DFT results

PrCu2Si2 (space group I4/mmm)
functional: r2SCAN
modulus of rigidity: 78.9 GPa
Young's modulus: 193 GPa
Poisson ratio (ν): 0.23
density: 6.49 g/cm³
inverse volume compressibility: 118 GPa
elastic anisotropy (universal index): 0.18